Computed values

According to PBEsol, NaBi2 (Fd-3m) (remark: doubtful) has an electronic DOS in a window of about ±0.2 eV centered on the Fermi energy of 0.630 states/eV per atom.
According to HSE06, K2YCoO4 (Pm) has an ω_max(Γ) of the simulation cell of 631.2 cm⁻¹ and a largest local magnetic moment (spin contribution) of 1.831 Bohr magnetons.
At the GAM level, CuSi (Immm) (at 10 gigapascals) (remark: without LO-TO splitting) shows a highest-frequency Γ mode without LO–TO splitting of 511 cm⁻¹.
At the BEEF-vdW level, Mg2ScSn (P4/mmm) (at 4 GPa) shows an electronic DOS in a window of about ±0.2 eV centered on the Fermi energy of 0.372 states/eV per atom and a Fermi velocity averaged over the Fermi surface of 6.360 10⁵ m/s.
According to LDA, SrAuBi (I41md) has an electronic DOS in a window of about ±0.2 eV centered on the Fermi energy of 0.427 states/eV per atom.
According to r²SCAN, CuBiOTe (P4/nmm) (uniaxial [100] strain of +0.75%) has an energy difference ΔE with respect to the unstrained lattice of 0.373 meV per atom and a longitudinal stress in uniaxial tension (+) or compression (−) of 0.776 GPa.
According to GAM, YAl (Pm-3m) (remark: without LO-TO splitting) has a highest-frequency Γ mode without LO–TO splitting of 291 cm⁻¹.
At the r²SCAN level, SrPdZn2In (Imm2) shows an EPC constant λ of 0.599 and a conduction-electron mean free path at room temperature of 6.138 nm.
At the HSE06 level, SrCaAu2Zn (Imm2) (-1% uniaxial strain along [001]) shows a calculated bandgap of 0.00 eV.
At the r²SCAN level, IrRh (P4/mmm) shows a room-temperature resistivity of 5.4 μΩ-cm.
At the rSCAN level, MgBeSn2As4 (I-4) shows a calculated direct band gap of 0.872 eV.
At the r2SCAN+SOC level, TaZn2 (I4/mmm) shows an electronic DOS in a window of about ±0.2 eV centered on the Fermi energy of 0.292 states/eV per atom and a Fermi velocity averaged over the Fermi surface of 6.981 10⁵ m/s.
At the r2SCAN+SOC level, In4N3As (Pmm2) shows an electronic DOS in a window of about ±0.2 eV centered on the Fermi energy of 0.086 states/eV per atom.
At the PBEsol level, BiTlF6 (R-3) (-1.2% biaxial strain parallel to (10-10)) shows an energy difference ΔE with respect to the unstrained lattice of 0.482 meV per atom and a mean in-plane stress σ_∥ (positive = tensile) of -0.326 GPa.
According to HSE06, Ta2NbCN2 (Pm) has an electronic DOS in a window of about ±0.4 eV centered on the Fermi energy of 0.178 states/eV per atom.
At the PBEsol level, MoW2N3 (R32) shows a volume of 10.0 Å^3/atom.
At the DD-PBE0 level, CaCdSe2 (R-3m) (on the lattice of CaMgSe2) shows a calculated direct band gap of 2.874 eV.
According to TPSS, TlHIBr (Ima2) has an energy relative to the composition-weighted average of TlHBr2 and TlHI2 in their I4/mcm forms of -2.458 meV per atom.
At the r2SCAN+rVV10 level, MgSiAsP (I212121) shows a directionally averaged hole effective mass (harmonic mean) of 0.314 m0.
According to WC, CrMoPd8 (P4/m) (remark: not the ground state) has an electronic DOS in a window of about ±0.2 eV centered on the Fermi energy of 0.931 states/eV per atom, a spin polarization ratio near the Fermi energy of 14.76 % and a largest local magnetic moment (spin contribution) of 2.764 Bohr magnetons.
According to PBEsol, Y2Pt3CuAl2 (P3m1) has a ΔH_f of -1.00 eV atom⁻¹.
At the r2SCAN+SOC level, CrC2 (P6/mmm) (lattice fixed to that of CrB2) shows a calculated bandgap of 0.00 eV.
At the HSE06 level, LaAg2Al2 (I4/mmm) (biaxially strained by +1.5% in the (110) plane, cell otherwise fixed) (remark: without LO-TO splitting) shows a highest-frequency Γ mode without LO–TO splitting of 318 cm⁻¹.
According to MEAM (force field), PtNi4 (I4/m) (uniaxial [110] strain of -4.5%) has a volume of 11.6 Å^3/atom.